Simulation summary

Q: What does HSE06 give for the point defect N_S in triclinic Pt4SSe6Te [#1] (1 in 4)?
A: The density of states within about 0.4 eV of the Fermi energy is 0.104 states/eV per atom.

Q: What does PBEsol give for tetragonal LaRhSi3 [#107]?
A: The density of states within about 0.4 eV of the Fermi energy is 0.334 states/eV per atom.

Task: estimate the HSE06 result for the neutral point defect V_Te (site 3 of 3) in tetragonal La2SbTe3 [#129] (24-atom cell) (remark: doubtful).
Answer: density of states within about 0.4 eV of the Fermi energy 0.215 states/eV per atom

Task: estimate the r2SCAN result for a neutral Ag vacancy in Ag2Zn7 [P-31m] (27-atom cell).
Answer: density of states within about 0.4 eV of the Fermi energy 0.290 states/eV per atom